First-principles data

compound; space group; system; functional; result
orthorhombic MgSn2S3; Immm; lattice parameters set to MgPb2S3 values; HSE06 hybrid DFT; "mean nearest-neighbour distance 2.740 Å; mean distance between the tin site and the 6 closest atoms 2.943 Å"
trigonal CsScGeBr6; P312; [11-20]–[0001] shear strain: +3%; r2SCAN meta-GGA; "mean nearest-neighbour distance 2.780 Å; shortest Br nearest-neighbour distance 2.658 Å; distance from bromine to the furthest atom in its first coordination sphere 2.801 Å"
famatinite-type Cu3AsSe4; -; uniaxial ε_[001] = +1.6%, ε_⊥ = 0; r2SCAN meta-GGA; "mean nearest-neighbour distance 2.406 Å; shortest Cu nearest-neighbour distance 2.394 Å; distance from copper to the furthest atom in its first coordination sphere 2.415 Å"
MgCd3S3Te; Pmn21; on the lattice of MgHg3S3Te; HSE06 hybrid DFT; "mean nearest-neighbour distance 2.546 Å; mean distance between the cadmium site and the 4 closest atoms 2.633 Å"
SiPb; Ibam; on the lattice of SiSn; r2SCAN meta-GGA; "mean nearest-neighbour distance 2.556 Å; mean distance between the lead site and the 4 closest atoms 2.893 Å"
rhombohedral CrSbF6; R-3; [1-100]–[0001] shear strain: +3%; HSE06 hybrid DFT; "mean nearest-neighbour distance 1.947 Å; shortest Sb nearest-neighbour distance 2.184 Å; distance from antimony to the furthest atom in its first coordination sphere 2.205 Å"
trigonal Sn2Si3C4Ge; P3m1; uniaxial ε_[11-20] = +1%, ε_⊥ = 0; r2SCAN meta-GGA; "mean nearest-neighbour distance 2.028 Å; shortest Ge nearest-neighbour distance 2.266 Å; distance from germanium to the furthest atom in its first coordination sphere 2.370 Å"
monoclinic MgRuGe2O6; C2/m; lattice parameters set to MgRuPb2O6 values; DFT (PBEsol); "mean nearest-neighbour distance 1.995 Å; mean distance between the germanium site and the 5 closest atoms 2.222 Å"